DFT results

Task: estimate the r2SCAN result for monoclinic Na3CrMo2O6 in #12 (remark: not the ground state).
Answer: E_form -1.9 eV per atom

Q: What does vdW-DF-cx give for trigonal ZrP2O6F2 in #164?
A: The E_form is -2.7 eV per atom.